compound & space group & theory & net magnetic moment [μB/atom] \\
\hline
FeMnY & Imma, no. 74 & r2SCAN meta-GGA & 0.00 \\
RhZn$_{3}$Zr$_{2}$ & R-3m, no. 166 & r2SCAN meta-GGA & 0.24 \\
Ba$_{2}$Ca$_{3}$Cu$_{4}$O$_{11}$Tl & Pmm2, no. 25 & r2SCAN meta-GGA & 0.00 \\
CHfInV & P6$_{3}$mc, no. 186 & r2SCAN meta-GGA & 0.00 \\
Fe$_{4}$NiRh$_{3}$ & I4/mmm, no. 139 & r2SCAN meta-GGA & 2.09 \\
Cl$_{6}$PdScTl & P312, no. 149 & r2SCAN+rVV10 & 0.00 \\
TlNpMoO6 & P-31c & r2SCAN+U & 0.22 \\
Cl$_{6}$NaPbV & P312, no. 149 & r2SCAN+U+rVV10 & 0.00 \\